Simulation summary

[DFT-PBE] Zr3CN (R-3), neutral C interstitial, 30-atom cell: density of states within about 0.4 eV of the Fermi level = 0.517 states/eV per atom
[PBE+D3(BJ)] ZrTe5 (Cmcm), sheet, 1 layer: energy of formation = -0.38 eV per atom
[DFT-PBE] monoclinic Co2GeS2Se (P21, no. 4), (001) face, film thickness 11.1 Å: ionization potential = 5.08 eV
[DFT-PBEsol] ilmenite CdSnO3 (R-3): volume = 13.1 Å³ per atom
[DFT-PBEsol] awaruite (Ni3Fe), zinc incorporated on the iron sublattice, doped with 12.5% zinc: lattice constant a = 3.489 Å, mean distance from the doped site to its 12 nearest neighbours = 2.494 Å, change in volume per atom = 0.183 %
[PBEsol+D3(BJ)] rhombohedral InGaZnO4 (R3m, no. 160), (11-20) face, film thickness 6.6 Å: calculated band gap = 1.69 eV [experimental value: bulk InGaZnO4 (R-3m): band gap = 3.5 eV (single crystal)]
[DFT-PBEsol] tetragonal Li2PtF6 (P42/mnm, no. 136), (001) face, film thickness 9.2 Å: electron affinity = 4.54 eV
[DFT (LDA)] trigonal ZrSeTe (P3m1, no. 156), two-dimensional crystal, 1-layer-thick film: density of states within about 0.2 eV of the Fermi level = 0.247 states/eV per atom
[DFT-PBE] R8 Ge (R-3), (10-10) surface, 3.6 Å film, hydrogen-capped: distance between the film's outermost nuclei other than H = 4.575 Å, shortest distance between two atoms other than H = 2.428 Å
[PET-OMat-S (machine-learned potential)] orthorhombic NiCu3 (Pmmm, no. 47), (110) face, film thickness 6.2 Å: surface energy = 1.60 J/m²
[DFT-PBE] trigonal Au3Sb4Sn2 (P-3m1, no. 164), gallium incorporated on the antimony sublattice (site 2 of 2), doped with 25% gallium: density of states within about 0.4 eV of the Fermi level = 0.399 states/eV per atom
[DFT-PBEsol] rhombohedral CdZnS2 (R3m, no. 160), neutral zinc-on-sulfur antisite (next to 3 Cd and 1 Zn), 28-atom simulation cell: mean outward shift of the defect site's first shell of neighbours = -0.051 Å, largest shift of a host atom = 0.545 Å